Calculated properties

* Fe5Co3B4 (Cm), Zn-for-Fe substitution (Zn_Fe) (site 4 of 5), substituted fraction x = 1/15: MS1 (remark: doubtful: it includes the strain energy of another functional's geometry) substitution energy E_sub 0.89 eV
* barium disilicide (P4_332), Ga-for-Si substitution (Ga_Si), substituted fraction x = 1/16: BLYP (remark: doubtful: it includes the strain energy of another functional's geometry) substitution energy E_sub -0.31 eV
* NaCNS (Pnma), P substituting for S, 1 in 8: r2SCAN+D3(BJ) substitution energy E_sub 2.36 eV
* Sn5Ge7 (P-4m2), Sb-for-Ge substitution (Sb_Ge) (site 4 of 4), substituted fraction x = 1/14: MACE-MPA-0 (machine-learned potential) substitution energy E_sub 0.23 eV